Calculated properties

Q: What does r2SCAN give for InAl5N5P [P3m1] (on the lattice of GaAl5N5P)?
A: The calculated band gap is 0.00 eV.